1. p(2×1)-O/Mo(110) (0.5 ML, threefold hollow), surface Mo atom (bonded to O and 10 Mo, and to F of the adsorbate; 1.1 Å below the adsorbate-free surface's top heavy atom; one of 4 alike) beside reacted XeF2 (split into Xe (with no bond to the surface) and 2 × F (on Mo)), coverage = 0.89/nm2: r2SCAN+rVV10 (remark: other products may be lower) bond length Mo-O 2.05 Å, shortest bond length Mo-Mo 2.54 Å, longest bond length Mo-Mo 3.25 Å, bond length Mo-F (to the adsorbate) 2.36 Å
2. H/Si(110) (1 ML, one H on each top Si), Mo atom (in ClMoO2; bonded to 2 O and Cl, and to Si of the surface) of the adsorbed product of the step Si-H* + MoO2Cl2 → Si-MoO2Cl* + HCl, coverage = 0.80/nm2: r2SCAN+rVV10 (remark: the product may have lower forms) bond length Mo-O 1.68 Å, bond length Mo-Cl 2.26 Å, bond length Mo-Si (to the surface) 2.57 Å, height above the adsorbate-free surface's top heavy atom 2.4 Å
3. adsorbate-free CoSi2(111) cut to expose an intact Si-Co-Si sandwich layer, Mo atom (bonded to 2 O and 2 Cl, and to 3 Co and 2 Si of the surface) of intact adsorbed MoO2Cl2, coverage = 0.91/nm2: r2SCAN+rVV10 (remark: partly dissociated, with a bond stretched by over 18%) bond length Mo-O 2.04 Å, shortest bond length Mo-Cl 2.34 Å, longest bond length Mo-Cl 2.78 Å, shortest bond length Mo-Co (to the surface) 2.51 Å, longest bond length Mo-Co (to the surface) 2.64 Å, shortest bond length Mo-Si (to the surface) 2.53 Å
4. Al(111) (clean surface), Mo atom (in Cl2MoO; bonded to O and 2 Cl, and to 3 Al of the surface) of the adsorbed product of the step MoO2Cl2 → MoOCl2* + O*, coverage = 0.91/nm2: r2SCAN+rVV10 (remark: the product may have lower forms) bond length Mo-O 1.84 Å, shortest bond length Mo-Cl 2.36 Å, longest bond length Mo-Cl 2.55 Å, shortest bond length Mo-Al (to the surface) 2.59 Å, longest bond length Mo-Al (to the surface) 2.90 Å, height above the adsorbate-free surface's top heavy atom 2.0 Å
5. 4H-SiC(0001), with one H on each top Si atom, Mo atom (in ClMoO2; bonded to 2 O and Cl, and to Si of the surface) of the adsorbed product of the step Si-H* + MoO2Cl2 → Si-MoO2Cl* + HCl, coverage 1.02 per nm²: r2SCAN+rVV10 (remark: the product may have lower forms) bond length Mo-O 1.68 Å, bond length Mo-Cl 2.26 Å, bond length Mo-Si (to the surface) 2.69 Å, height above the adsorbate-free surface's top heavy atom 2.7 Å